With BEEF-vdW, we obtain for Hf$_3$Mo$_2$C$_2$N$_3$ (space group R3m, rhombohedral) (at 5 GPa) a density of states N(E) averaged over approximately E$_F$ ± 0.2 eV of 0.389 states/eV per atom. Calculations on TiVSi (space group P4/nmm) with MS-B86bl yield a density of states N(E) averaged over approximately E$_F$ ± 0.2 eV of 0.553 states/eV per atom. With MS0, we obtain for Sn$_2$PSe$_2$ (space group R$\bar{3}$m, rhombohedral) a density of states N(E) averaged over approximately E$_F$ ± 0.2 eV of 0.221 states/eV per atom. With WC, we obtain for YRu$_2$Cu$_3$ (space group P6/mmm, hexagonal) a density of states N(E) averaged over approximately E$_F$ ± 0.2 eV of 0.868 states/eV per atom. With r²SCAN, we obtain for CuAlOSe (space group P4/nmm, tetragonal) a density of states N(E) averaged over approximately E$_F$ ± 0.2 eV of 0.197 states/eV per atom. Calculations on YTiPt$_6$ (space group P4/mmm, tetragonal) with GGA-PBEsol yield a density of states N(E) averaged over approximately E$_F$ ± 0.2 eV of 0.482 states/eV per atom, a G$_{Hill}$ of 98.96 GPa, a VRH Young's modulus of 259.1 GPa, an elastic stiffness c11 of 322.9 GPa, an elastic stiffness c12 of 175.2 GPa and an elastic stiffness c13 of 179.3 GPa. Calculations on Sc$_4$RhAu$_2$Ga (space group R$\bar{3}$m, rhombohedral) (at 3 GPa) with vdW-DF3-opt1 yield a density of states N(E) averaged over approximately E$_F$ ± 0.2 eV of 0.655 states/eV per atom. Calculations on Ti2AlC MAX phase (space group P63/mmc) (-2% uniaxial strain along [1-100]) with LDA yield a density of states N(E) averaged over approximately E$_F$ ± 0.2 eV of 0.340 states/eV per atom, an E$_{strain}$ of 5.357 meV per atom and a longitudinal stress in uniaxial tension (+) or compression (−) of -6.427 GPa. Calculations on V$_2$Ru (space group P$\bar{3}$m1, trigonal) with HSE yield a density of states N(E) averaged over approximately E$_F$ ± 0.2 eV of 0.457 states/eV per atom and an average Fermi velocity of 6.250 10⁵ m/s. Calculations on SnGe$_3$C$_6$ (space group I$\bar{4}$m2, tetragonal) with r²SCAN yield a density of states N(E) averaged over approximately E$_F$ ± 0.2 eV of 0.061 states/eV per atom. Calculations on VPb$_2$ (space group P6$_2$22, hexagonal) with GGA-PBEsol (remark: not the ground state) yield a density of states N(E) averaged over approximately E$_F$ ± 0.2 eV of 0.773 states/eV per atom, an electron spin polarization in an energy window around E$_F$ of 15.12 % and a maximum local spin moment of 1.331 Bohr magnetons. Calculations on FePt$_6$Cu (space group P4/mmm, tetragonal) with r²SCAN+SOC yield a density of states N(E) averaged over approximately E$_F$ ± 0.2 eV of 0.769 states/eV per atom, a maximum local spin moment of 3.464 Bohr magnetons and a magnitude of the largest atomic orbital magnetic moment of 0.050 Bohr magnetons. With r²SCAN, we obtain for Mg2TiNbIr2Zn2 (space group P-4m2) a density of states N(E) averaged over approximately E$_F$ ± 0.2 eV of 0.591 states/eV per atom, a G$_{Hill}$ of 54.92 GPa, a VRH Young's modulus of 147.5 GPa, an elastic stiffness c11 of 249.2 GPa, an elastic stiffness c12 of 81.88 GPa and an elastic stiffness c13 of 136.4 GPa. Calculations on HfPt$_2$Se$_4$Te$_2$ (space group Cm, monoclinic) with BEEF-vdW yield a density of states N(E) averaged over approximately E$_F$ ± 0.2 eV of 0.212 states/eV per atom. With BLYP, we obtain for FePt$_2$Ni (space group I4/mmm, tetragonal) a density of states N(E) averaged over approximately E$_F$ ± 0.2 eV of 1.022 states/eV per atom, an average Fermi velocity of 2.925 10⁵ m/s, an electron spin polarization in an energy window around E$_F$ of -54.78 % and a maximum local spin moment of 3.196 Bohr magnetons. With EV93, we obtain for CaLaIr4As4 (space group P4/mmm) a density of states N(E) averaged over approximately E$_F$ ± 0.2 eV of 0.494 states/eV per atom. With PBEsol+U+SOC, we obtain for LaPt (space group P6$_3$/mmc, hexagonal) a density of states N(E) averaged over approximately E$_F$ ± 0.2 eV of 0.525 states/eV per atom. With rVV10, we obtain for Pt2S3Te (space group P3m1) a density of states N(E) averaged over approximately E$_F$ ± 0.2 eV of 0.235 states/eV per atom, a G$_{Hill}$ of 31.06 GPa, a VRH Young's modulus of 77.71 GPa, an elastic stiffness c11 of 164.4 GPa, an elastic stiffness c12 of 52.44 GPa and an elastic stiffness c13 of 35.06 GPa. Calculations on kotulskite (palladium monotelluride) with PBEsol+SOC yield a density of states N(E) averaged over approximately E$_F$ ± 0.2 eV of 0.499 states/eV per atom and an average Fermi velocity of 5.587 10⁵ m/s. With r²SCAN, we obtain for Ba$_2$Ag$_4$CuGe$_3$ (space group P$\bar{4}$m2, tetragonal) (+1% biaxial strain in the (001) plane) (remark: doubtful) a density of states N(E) averaged over approximately E$_F$ ± 0.2 eV of 0.396 states/eV per atom. Calculations on Cd$_2$Pb$_2$SeTe$_3$ (space group Fmm2, orthorhombic) (on the lattice of Cd2Hg2SeTe3) with GGA-PBEsol yield a density of states N(E) averaged over approximately E$_F$ ± 0.2 eV of 0.259 states/eV per atom. With GGA-PBEsol, we obtain for CoCuInSb (space group P2/m, monoclinic) (+0.8% uniaxial strain along [010]) a density of states N(E) averaged over approximately E$_F$ ± 0.2 eV of 0.512 states/eV per atom, an E$_{strain}$ of 0.367 meV per atom and a longitudinal stress in uniaxial tension (+) or compression (−) of 0.931 GPa. With GGA-PBEsol, we obtain for Ni7Ge (space group P-6m2) a density of states N(E) averaged over approximately E$_F$ ± 0.2 eV of 1.549 states/eV per atom, an electron spin polarization in an energy window around E$_F$ of -59.75 %, a maximum local spin moment of 0.531 Bohr magnetons, a G$_{Hill}$ of 79.60 GPa, a VRH Young's modulus of 213.2 GPa and an elastic stiffness c11 of 342.3 GPa. With LAK, we obtain for ZrCo$_2$Sb$_2$ (space group P$\bar{3}$m1, trigonal) (at 3 GPa) a density of states N(E) averaged over approximately E$_F$ ± 0.2 eV of 0.642 states/eV per atom.